DFT results

Ti3VC2As2 [P3m1], fixed Ti3VC2Sb2 cell
functional: DFT-LDA
average DOS within approximately ±0.2 eV of the Fermi level: 0.516 states/eV per atom

Pd2PtAl3 [P4/mmm]
functional: HSE
average DOS within approximately ±0.2 eV of the Fermi level: 0.257 states/eV per atom
Hill shear modulus: 53.07 GPa
Hill-averaged Young's modulus: 144.7 GPa
elastic stiffness constant C11: 207.4 GPa
elastic stiffness constant C12: 166.6 GPa
elastic stiffness constant C13: 154.5 GPa

CrB-type YCo
functional: r2SCAN+SOC
average DOS within approximately ±0.2 eV of the Fermi level: 0.981 states/eV per atom
mean magnitude of the group velocity on the Fermi surface: 1.767 10⁵ m/s

HfV3Ga2C2 [P3m1]
functional: HSE
average DOS within approximately ±0.2 eV of the Fermi level: 0.355 states/eV per atom

YCuAl2 [Cmcm]
functional: DFT-LDA
average DOS within approximately ±0.2 eV of the Fermi level: 0.407 states/eV per atom

ZrIr2Ga [I4/mmm], fixed TiIr2Ga cell
functional: DFT-LDA
average DOS within approximately ±0.2 eV of the Fermi level: 0.225 states/eV per atom
mean magnitude of the group velocity on the Fermi surface: 8.726 10⁵ m/s

HfZrCSi [Pmn21]
functional: HSE
average DOS within approximately ±0.2 eV of the Fermi level: 0.352 states/eV per atom

NbNiPt [C2/c], +4.5% (001) biaxial strain
functional: r2SCAN+SOC
average DOS within approximately ±0.2 eV of the Fermi level: 0.693 states/eV per atom

Nb4GaSi [I422], fixed Zr4GaSi cell
functional: HSE
average DOS within approximately ±0.2 eV of the Fermi level: 0.596 states/eV per atom

Ta5V [P4/mmm], +3% [110] uniaxial strain
functional: GGA-PBEsol
average DOS within approximately ±0.2 eV of the Fermi level: 1.426 states/eV per atom
E_strain: 8.082 meV/atom
longitudinal stress in uniaxial tension (+) or compression (−): 4.803 GPa

TaV2W3C3 [P3m1], fixed TaNb2W3C3 cell
functional: WC
average DOS within approximately ±0.2 eV of the Fermi level: 0.450 states/eV per atom

MgTaCu2 [Pmmm]
functional: GGA-PBEsol
average DOS within approximately ±0.2 eV of the Fermi level: 0.594 states/eV per atom
mean magnitude of the group velocity on the Fermi surface: 5.641 10⁵ m/s
Hill shear modulus: 50.09 GPa
Hill-averaged Young's modulus: 131.9 GPa
ħω_p (directional average): 6.394 eV
mean ρ0 × λ over crystal directions: 7.950 10⁻¹⁶ Ω m²

NaK4NBr2 [R-3m]
functional: r²SCAN
average DOS within approximately ±0.2 eV of the Fermi level: 0.480 states/eV per atom

Ti6O [P-31m], -1% [11-20] uniaxial strain
functional: r²SCAN
average DOS within approximately ±0.2 eV of the Fermi level: 0.691 states/eV per atom
E_strain: 0.796 meV/atom
longitudinal stress in uniaxial tension (+) or compression (−): -1.592 GPa

RuAl4 [P-6m2], fixed AgAl4 cell
functional: HSE
average DOS within approximately ±0.2 eV of the Fermi level: 0.381 states/eV per atom

ScHfN2 [P6_3/mmc]
functional: r2SCAN+rVV10
average DOS within approximately ±0.2 eV of the Fermi level: 0.274 states/eV per atom

BaCaCd2Ag2 [P-3m1]
functional: DFT-LDA
average DOS within approximately ±0.2 eV of the Fermi level: 0.627 states/eV per atom

Cu2Ga2Ge [P-3m1]
functional: r2SCAN+D3(BJ)-ATM
average DOS within approximately ±0.2 eV of the Fermi level: 0.325 states/eV per atom

MgHfZnGa [Pmmm], fixed MgTiZnGa cell
functional: GGA-PBEsol
average DOS within approximately ±0.2 eV of the Fermi level: 0.312 states/eV per atom
mean magnitude of the group velocity on the Fermi surface: 6.370 10⁵ m/s

FePb2 [P4_2/mnm]
functional: HSE
remark: not the ground state; doubtful: the cell isn't fully relaxed
average DOS within approximately ±0.2 eV of the Fermi level: 0.464 states/eV per atom
spin polarization P close to the Fermi level: -29.68 %
maximum local spin moment: 3.264 μB

Y2Rh4AlGa3 [Amm2]
functional: vdW-DF3-opt2
average DOS within approximately ±0.2 eV of the Fermi level: 0.498 states/eV per atom

TaNb3AsBi3 [Pmm2]
functional: LAK
average DOS within approximately ±0.2 eV of the Fermi level: 0.251 states/eV per atom

Pd4Ni [I4/mmm]
functional: HSE
average DOS within approximately ±0.2 eV of the Fermi level: 0.477 states/eV per atom
spin polarization P close to the Fermi level: -59.37 %
maximum local spin moment: 1.367 μB

YMgAl [Imma]
functional: GGA-PBEsol
average DOS within approximately ±0.2 eV of the Fermi level: 0.810 states/eV per atom
ħω_p (directional average): 3.941 eV
mean ρ0 × λ over crystal directions: 14.19 10⁻¹⁶ Ω m²